GFN1-xTB (tight binding) run on Al4PAs2Sb (Pmm2) (remark: without LO-TO splitting) finished: top optical phonon = 415 cm-1
SevenNet-l3i5 (machine-learned potential) run on ZrSi (Fm-3m) (remark: without LO-TO splitting) finished: top optical phonon = 359 cm-1
PBE run on cubic perovskite NbSrO3, [110] axis strained uniaxially by -0.5% (remark: without LO-TO splitting) finished: top optical phonon = 587 cm-1
LDA run on TiO2 (Fd-3m), +0.75% biaxial strain in the (001) plane (remark: without LO-TO splitting) finished: top optical phonon = 1006 cm-1; vs experimental value: unstrained TiO2 (rutile, P42/mnm): highest zone-centre phonon 826 cm⁻¹ (Raman-active B2g mode)
PET-OMat-S (machine-learned potential) run on Cr6AlSiC4 (P-6m2) (remark: without LO-TO splitting) finished: top optical phonon = 717 cm-1
PBE run on Sn3SeTe2 (#164), -1.5% equibiaxial strain in (0001) (remark: without LO-TO splitting) finished: top optical phonon = 140 cm-1
SevenNet-0 (machine-learned potential) run on MnFeCo3Ni3 intermetallic (#166) (remark: without LO-TO splitting) finished: top optical phonon = 256 cm-1
GFN1-xTB (tight binding) run on Al3P2As (#156) (remark: without LO-TO splitting) finished: top optical phonon = 414 cm-1